Computed values

With r²SCAN, we obtain for cleavage on the (0001) plane of Ga2O3 (R-3c) (corundum-type structure, cut between atomic planes 0.60 Å apart, with Ga outermost on both sides) (remark: on a k-mesh that may miss the band edges) a computed band gap (at a rigid opening of 1.05 Å) of 1.70 eV, a computed band gap (at a rigid opening of 1.4 Å) of 1.14 eV, a computed band gap (at a rigid opening of 1.9 Å) of 0.66 eV, a computed band gap (at a rigid opening of 2.6 Å) of 0.39 eV and a computed band gap (at a rigid opening of 3.6 Å) of 0.39 eV.
Calculations on cleavage on the (001) plane of TiO2 (I41/amd) (anatase structure, cut between atomic planes 1.58 Å apart, with O outermost on both sides) with r²SCAN (remark: on a k-mesh that may miss the band edges) yield a computed band gap (at a rigid opening of 0.15 Å) of 2.43 eV, a computed band gap (at a rigid opening of 0.3 Å) of 2.28 eV, a computed band gap (at a rigid opening of 0.36 Å) of 2.24 eV, a computed band gap (at a rigid opening of 0.45 Å) of 2.17 eV, a computed band gap (at a rigid opening of 0.6 Å) of 2.09 eV and a computed band gap (at a rigid opening of 0.8 Å) of 2.02 eV.
Calculations on ZnS (P63mc) (wurtzite structure, in shear on (0001) along [1-100], other stresses relaxed) with HSE06 on r²SCAN geometries (remark: on a coarse k-mesh that may miss the band edges) yield a band gap (at r2SCAN's highest stress) of 2.68 eV.
Calculations on the Σ67 (337)[1-10] symmetric tilt grain boundary in rock-salt MgO with GGA-PBEsol (remark: from thin grains and few k-points, so it can be tenths of an eV off; the two grains' band edges are offset, which narrows the gap) yield a computed band gap of 3.08 eV.
Calculations on BAs (F-43m) (constant hydrostatic P = 4 GPa, tension ∥ [100], other σ_ij relaxed, σ and ε referenced to the state under P alone) with HSE06 on r²SCAN geometries (remark: on a coarse k-mesh that may miss the band edges) yield a band gap (at r2SCAN's highest stress) of 0.00 eV.
Calculations on cleavage along the (0001) plane of WS₂ (P6₃/mmc) (2H phase, cleaved between atomic planes 3.12 Å apart, both surfaces S-terminated) with r²SCAN+rVV10 (remark: on a k-mesh that may miss the band edges) yield a computed band gap (at a rigid opening of 0.15 Å) of 1.16 eV, a computed band gap (at a rigid opening of 0.3 Å) of 1.18 eV, a computed band gap (at a rigid opening of 0.45 Å) of 1.20 eV, a computed band gap (at a rigid opening of 0.6 Å) of 1.21 eV, a computed band gap (at a rigid opening of 0.8 Å) of 1.22 eV and a computed band gap (at a rigid opening of 1.05 Å) of 1.24 eV.
With HSE06 on r²SCAN geometries, we obtain for CdSe (F-43m) (under [100] uniaxial tensile stress) (remark: past the first instability in r2SCAN; on a coarse k-mesh that may miss the band edges) a band gap (at r2SCAN's highest stress) of 0.00 eV.
With HSE06 on r²SCAN geometries, we obtain for SiC (P6₃mc) (wurtzite, (0001)[1-100] shear, all other stress components relaxed) (remark: on a coarse k-mesh that may miss the band edges) a band gap (at r2SCAN's highest stress) of 1.21 eV.
Calculations on an ordered substitutional alloy with Bi occupying 1/8 of the P sites in InP (F-43m) (neutral In₈P₇Bi supercell, space group F-43m, (111)[11-2] shear, all other stress components relaxed) with HSE06 on r²SCAN geometries (remark: on a coarse k-mesh that may miss the band edges) yield a band gap (from the highest filled to the lowest empty level, so zero if the guest adds carriers, at r2SCAN's highest stress) of 0.14 eV.
Calculations on cleavage through a sheet of Sb on Si sites in the (100) plane of Si (Fd-3m) (1.69 Sb per nm² or 1 per 4 primitive cells of the plane, neutral cell, cut between atomic planes 1.36 Å apart) with r²SCAN (remark: on a k-mesh that may miss the band edges) yield a computed band gap (at a rigid opening of 0.25 Å) of 0.00 eV, a computed band gap (at a rigid opening of 0.45 Å) of 0.00 eV, a computed band gap (at a rigid opening of 0.57 Å) of 0.00 eV, a computed band gap (at a rigid opening of 0.65 Å) of 0.00 eV, a computed band gap (at a rigid opening of 0.9 Å) of 0.00 eV and a computed band gap (at a rigid opening of 1.4 Å) of 0.00 eV.
Calculations on BaZrO3 (Pm-3m) (cubic perovskite structure, in tension along [100], other stresses relaxed) with HSE06 on r²SCAN geometries (remark: past the first instability in r2SCAN; on a coarse k-mesh that may miss the band edges) yield a band gap (at r2SCAN's highest stress) of 4.10 eV.